First-principles data

Ca1 Si2 in No. 141 was studied in PBE (remark: doubtful: it includes the strain energy of another functional's geometry), where its energy relative to the R-3m (form 1) structure equals 20.40 meV/atom.